We ran r²SCAN+rVV10 on vacancy-compensated ZrO2:Sr (space group P42/nmc, 6.25 at.% Sr on a cation basis, 3.12% of O sites empty, dopants successively filling neighboring cation planes ⊥ b of the polar phase) (stress-free, Zr30Sr2O62 cell) (remark: this method missed its lab check) and found that its ΔE relative to the polar Pca2_1 phase is -19.6 meV per formula unit.

We ran PBEsol on V,N-codoped t-HfO2 (P42/nmc) with 6.25% V on the cation sublattice and 3.12% N on the anion sublattice (stress-free, one quasi-random Hf30V2O62N2 cell) (remark: the same calculation in r2SCAN+rVV10 missed its lab check) and found that its ΔE relative to the polar Pca2_1 phase is 34.3 meV per formula unit.